DFT results

single Rh atom adsorbed on monolayer 1T-PtS₂ / rev-vdW-DF2 (remark: the same calculation in r2SCAN+rVV10 missed its lab check on metal adatoms) / atomic adsorption energy with respect to the isolated atom (negative means binding): -3.392 eV
a-InZnO (In:Zn = 1:1), Zn atom (bonded to 5 O; to 4 O without the defect; 3.13 Å from the defect) at an O vacancy (charge 0; the missing O was bonded to 2 In and 2 Zn; nearest metals In at 1.4 Å, Zn at 1.7 Å, In at 2.6 Å, Zn at 2.7 Å and Zn at 3.0 Å) / r2SCAN (remark: not checked against measurements; a learned potential made the glass; it may ionize in a larger cell; with the core hole its sign may differ) / initial-state ΔBE(Zn 1s) vs. the Zn mean in the defect-free film: 0.18 eV / initial-state contribution to the Zn 1s binding energy shift, referenced to the same atom with no defect present: 0.07 eV
alpha-quartz silicon dioxide, vacancy–Zr defect pair (Vac_{Si}–Zr_{Si}), lowest formation energy configuration for each q / DD-r2SCAN (remark: not checked against measurements) / minimum principal component of the elastic dipole tensor for q = 0 (positive = expansive): -6.5 eV / intermediate principal elastic dipole component, charge 0 (sign convention: positive = expansive): 3.0 eV / largest eigenvalue of the defect force-dipole tensor at charge 0 (positive when the defect expands the lattice): 4.4 eV
clean Nb(100), recoil ejection of Nb from the surface, kick along the outward normal to the outermost Nb, 9 Nb-Nb bonds to the surface, 0.87 nm² cell at 0 K / PBEsol on r2SCAN geometries (remark: the same calculation in r2SCAN missed its lab check on differences between elements' cohesive energies) / vertical dissociation energy for removing a neutral niobium atom at fixed geometry: 8.36 eV
Sb_Ti in C49-TiSi₂(021) (Si termination, site depth 1.3 Å), axes a < c < b, Sb relaxes off the site / BEEF-vdW on rescaled rev-vdW-DF2 geometries (remark: the same calculation in rev-vdW-DF2 missed its lab check on pure metals; the real surface would probably be partly covered by its own adatoms; reference state: metastable, as a structure with a displaced host atom lies over 1 eV lower) / segregation energy E_seg with respect to the same type of site at a depth of 4.5 Å (negative if this site is favoured): -3.41 eV
wurtzite zinc(II) oxide, substitutional Mn impurity at the Zn site, charge 0, spin 5/2, about C3v symmetry, nucleus: Zn with 4 O at 1.97 to 1.98 Å, 3.22 Å from the atom with the most spin, mean of 3 alike / r2SCAN on HSE06 geometries (remark: the isotropic part lacks core polarization) / ⁶⁷Zn Fermi contact parameter a: 0.69 MHz / Zn-67 anisotropic HFCC A_dip (A∥ = A_iso + 2A_dip): 0.12 MHz
dissociation step *SiClN(CH₃)₂ → *N(CH₃)₂ + *SiCl on the (110) facet of CoSi₂ terminated by both Co and Si / r2SCAN+rVV10//rev-vdW-DF2 (remark: not checked against measurements) / ΔrE for separately adsorbed species: -0.84 eV
α-gallium(III) nitride, F–Cd defect pair (F_{N}–Cd_{Ga}), lowest formation energy configuration for each q / r2SCAN (remark: one charge would lose its carrier to a band; not checked against measurements) / (1+/1−) thermodynamic transition level above the valence band edge: 2.47 eV / ∂(ε(+1/-1) − E_VBM)/∂P: -1 meV/GPa / pressure derivative of the (+1/-1) level depth below the conduction-band minimum: 37 meV/GPa
2H-aluminium nitride, substitutional Ta impurity at the Al site, charge 0, spin 1, about C3v symmetry, nucleus: N with 3 Al at 1.86 to 1.89 Å and 1 Ta at 2.04 Å, 2.04 Å from the atom with the most spin, mean of 3 alike / r2SCAN on HSE06 geometries (remark: in a test radical the isotropic part was over 25% off the all-electron value) / a_iso(¹⁴N): 0.55 MHz / dipolar hyperfine coupling T of ¹⁴N (A∥ = A_iso + 2T): 1.25 MHz
amorphous oxide with a metal composition of In:Ga:Zn = 1:3:6, metal with a share of the trapped electrons at an O vacancy holding one H (charge -1; with two electrons trapped on metals) / r2SCAN ΔSCF (remark: not checked against measurements; a learned potential made the glass; without the cell's charged background, about 0.2 eV higher per unit of positive charge; most sites may ionize in a larger cell; some sites aren't minima in HSE06; some sites include a lasting rearrangement of the glass; most sites are probably less stable than at charge +1) / mean In 3d core-level binding-energy shift over 8 In sites (relative to the In mean in the defect-free film): -0.64 eV / In 3d BE shift vs. the defect-free film's In mean (lowest of 8 In sites): -0.99 eV / ΔBE(In 3d) relative to the In mean in the defect-free film (max of 8 In sites): -0.16 eV
bilayer of α-In2Se3-type In2Te3 (fourfold side down) in AbBcA BaAcB stacking, stacking listed bottom to top, anions in uppercase / r2SCAN+rVV10 (remark: not checked against measurements; rough, as the gap is nearly or fully closed; a layer's own planes slip at some shifts, so it may keep its form only by symmetry) / calculated band-gap energy: 0.14 eV
second transition state in the aqueous cleavage of the Zr-O bond of Zr(OH)F₂-OZr(OH)₃ (a cluster model of ZrO₂) by H₂O₂ (keeping its O-O bond), 3 further explicit waters, etchant at 1 mol/L, a path on which the metal first binds the new group; at this point: H transfer / ωB97M-V/SMD//B3LYP-D4 / Zr-O WBO (bond to leaving group): 0.97 / IAO atomic charge at the Zr centre: 1.79 e / IAO-derived partial atomic charge on the O being displaced: -0.80 e